Calculated properties

crystal; case; method; remark; infrared intensity (per cell, field normal to the surface) [km/mol]
otherwise H-covered Si(110); band of the bend of SiH bonded to three Si (4 modes per cell) at the reacting site before the step GeH3* → GeH* + H2(g) (at two bonded surface atoms (Si-GeH3 and Si-H)), 1.3 nm² cell; DFT-PBEsol; not checked against measurements; 0.9
amorphous SiO2 with a surface OH density of 4.1 nm⁻²; band of the umbrella of CH3 bonded to O (2 modes per cell) at the reacting site after the step O-H* + SiPh(OMe)3 → O-SiPh(OMe)2* + MeOH, simulation cell of 1.5 nm²; DFT-PBEsol; "not checked against measurements; one small patch, and a learned potential made the glass; the product may have lower forms"; 2.8
β-Si3N4(0001) surface terminated with 6.0 NH2 and 6.0 NH per nm²; "band of the Mo-N stretch of NH2 bonded to Mo (one mode per cell) at the reacting site after the step N-MoF5* + NH3 → N-MoF4(NH2)* + HF (earlier: MoF6 binds at N-H and loses F as HF; one surface proton had also moved), simulation cell of 1.5 nm²"; r²SCAN+rVV10; "not checked against measurements; the product may have lower forms; less sure, as it couples to atoms that were held"; 66